{"compound": "silicon substituted on a Ti site at the CSL interface between C54-type TiSi2(001) and N-terminated TiN(111)", "system": "antisite coverage of one per 1.38 nm², surface unit cells matched 7:19, relative rotation 4.2°, -3.1% and -3.6% strain on TiN, a < b < c setting", "method": "PBEsol", "remark": "the same calculation in r2SCAN missed its lab check; an idealized interface, with no sites tried inside the TiN; may depend strongly on the coverage; the fracture surfaces are metastable; the conductor would break within itself first", "negative of the Rice–Wang embrittling potency for an antisite atom on the TiSi2 fracture surface [eV]": -2.14}